[PBEsol on rescaled r2SCAN geometries] cubic Cu (space group Fm-3m, cubic), cleavage through a sheet of interstitial B in the (111) plane, B coverage 4.52 atoms nm⁻² or 1 per 4 primitive 1×1 cells, no net cell charge, cleavage through a 2.06 Å interlayer gap (remark: not checked against measurements): change in work of separation per B solute atom vs. the undoped crystal, without surface relaxation = 0.68 eV, σ_max of the rigid traction–separation curve (estimated at the r²SCAN peak position) = 26.1 GPa, relative change in peak traction compared with the pure crystal, estimated at the r2SCAN peak opening = 10.1 %